First-principles data

Q: What does rev-vdW-DF2 give for Ni in place of one Al atom 1.1 Å below the Al-terminated Al3Ta(110) surface?
A: The signed vertical distance of Ni above the clean slab's top atoms is -1.09 Å, the off-center displacement of Ni is 0.04 Å, the shortest Ni–Al distance is 2.60 Å, the shortest Ni–Ta distance is 2.80 Å, the Ni Bader charge is -0.94 e and the maximum host-atom displacement is 0.17 Å.

Q: What does rev-vdW-DF2 give for nickel incorporated at one Si lattice site 3.1 Å beneath the Si-terminated (111) surface of TiSi$_2$ (C54) (a < b < c setting) (remark: the clean surface is partly reconstructed; run without spin, though it may be magnetic)?
A: The signed vertical distance of Ni above the clean slab's top atoms is -3.15 Å, the off-center displacement of Ni is 0.05 Å, the shortest Ni–Si distance is 2.40 Å, the shortest Ni–Ti distance is 2.63 Å, the Ni Bader charge is -0.57 e and the maximum host-atom displacement is 0.41 Å.

Q: What does rev-vdW-DF2 give for nickel incorporated at one Si lattice site 3.2 Å beneath the Mo$_3$Si(110) surface (Si-terminated)?
A: The signed vertical distance of Ni above the clean slab's top atoms is -3.23 Å, the off-center displacement of Ni is 0.01 Å, the shortest Ni–Mo distance is 2.63 Å, the Ni Bader charge is -0.49 e and the maximum host-atom displacement is 0.06 Å.

Q: What does rev-vdW-DF2 give for substitutional Ni at the Nb site 0.7 Å below the Si-terminated NbSi$_2$(10$\bar{1}$2) surface?
A: The signed vertical distance of Ni above the clean slab's top atoms is -1.12 Å, the off-center displacement of Ni is 0.38 Å, the shortest Ni–Si distance is 2.30 Å, the Ni Bader charge is -0.33 e and the maximum host-atom displacement is 0.78 Å.